Formula	Method	Remark	Result
KTaO3/SrHf0.5Ti0.5O3 on KTaO3(001)	a dielectric-dependent hybrid with spin–orbit coupling	this method failed a lab check: barrier for electrons	conduction band offset E_c(second layer) − E_c(first layer) 0.850 eV
Cmcm Nb2B3(010) on Fm-3m CrN(100)	r²SCAN+rVV10 with HSE06 band edges	this method failed a lab check: a barrier's change between two metals on one substrate	Schottky barrier Φ_n 0.27 eV; Schottky barrier Φ_p 1.35 eV
amorphous Be0.7Sr0.3O1 on GaN	dielectric-dependent PBE0	a learned potential made the glass	calculated forbidden gap width of the dielectric 6.576 eV
film of Bi2OS2(001) on YOF(0001)	r²SCAN+rVV10	-	ideal work of separation 0.31 J/m²; minimum atom–atom distance between film and substrate 3.03 Å; dipole-induced potential shift at the interface -0.01 eV
a-Pr0.9Hf0.1O1.55–InGaAs2 interface	dielectric-dependent PBE0	a learned potential made the glass; this method failed its lab check; 4f levels left out	calculated forbidden gap width of the dielectric 4.843 eV
largely disordered Tl3Ti on amorphous Al2O3	r²SCAN	a learned potential made the glass; this method failed its lab check	effective workfunction Φ_eff 3.740 eV
P63/mmc Ti2InN(0001) on F-43m AgI(111)B	r²SCAN+rVV10 with HSE06 band edges	this method failed a lab check: a barrier's change between two metals on one substrate	Schottky barrier Φ_n 0.64 eV; Schottky barrier Φ_p 1.63 eV
film of monoclinic Ga2O3(100) on NdBO3(011)	r²SCAN+rVV10	-	ideal work of separation 0.96 J/m²; minimum atom–atom distance between film and substrate 1.92 Å; dipole-induced potential shift at the interface 1.33 eV
GaAsSb (Sb content 25%)/AlGaAs (Al content 12.5%) heterojunction (substrate: GaAs(001))	HSE06 with spin–orbit coupling	-	conduction band offset E_c(second layer) − E_c(first layer) 0.041 eV; valence band offset E_v(first layer) − E_v(second layer) 0.457 eV; calculated energy gap of the first layer 0.941 eV; calculated energy gap of the second layer 1.439 eV
film of Y2C(0001) on BaAgSb(0001)	r²SCAN+rVV10	this method failed a lab check: work of separation	ideal work of separation 0.42 J/m²
crystalline MoC on a-ZrO2, interfacial oxygen 2 nm⁻²	r²SCAN	a learned potential made the glass	workfunction of the detached gate metal 5.111 eV; rigid work of separation 2.878 J/m²
a-Si0.8La0.2O1.9–1L-MoTe2 interface	r²SCAN	a learned potential made the glass; this method failed its lab check	dielectric layer mass density 3.149 g/cm3; high-frequency dielectric constant of the insulator 2.517